DFT results

When trigonal BiCdCl₆Cs (P312, no. 149) is calculated with r²SCAN+rVV10, the unsigned quadrupole coupling constant (QCC) of Bi is 8.47 MHz, the highest nuclear quadrupole resonance frequency of bismuth is 1.41 MHz, the Vzz at the Cd nucleus is -0.40 ×10²¹ V/m², the EFG asymmetry parameter η at the Cd site is 0.00, the Vzz at the Cl nucleus is -8.09 ×10²¹ V/m² and the EFG asymmetry parameter η at the Cl site is 0.70.
When orthorhombic Cr₃Ni (Cmmm, no. 65) is calculated with DFT (r2SCAN), the Cr 3d contribution to N(EF) in states per eV per Cr atom is 0.44 and the Ni 3d contribution to N(EF) in states per eV per Ni atom is 1.07.
We ran DFT (r2SCAN) on monoclinic IrLa₂Zn₂ (C2/m, no. 12) and found that its reflectance dip wavelength is 500 nm and its dip reflectivity R_dip is 43 %.
When LaPd4In2Al (R-3m) is calculated with DFT (r2SCAN), the formation energy is -0.75 eV atom⁻¹.
When tetragonal CuOSSn (P4/nmm, no. 129) is calculated with r²SCAN+rVV10, the average Cu Bader charge is 0.69 e, the average Sn Bader charge is 1.37 e, the average O Bader charge is -1.34 e and the average S Bader charge is -0.72 e.
When monoclinic F₅MgRh (C2/c, no. 15) is calculated with DFT (r2SCAN), the hole mass parallel to the c-axis is 2.0 m₀.
When LiAcBiH (P3m1) is calculated with DFT (r2SCAN), the average electron effective mass is 0.33 m₀.
When triclinic Cu₄Mo₅O₁₇ (P1̄, no. 2) is calculated with DFT (r2SCAN), the energy separation between the two highest valence bands is 0.01 eV.